Calculated properties

At the GGA-PBEsol level, V4C2SnGe (space group P-3m1) (2 + 2 superlattice) shows a θ_D from elastic constants of 540.2 K.
According to rev-vdW-DF2, MnSSe (space group P3m1) (3 + 3 superlattice) has a cell volume per atom of 18.6 Å^3/atom.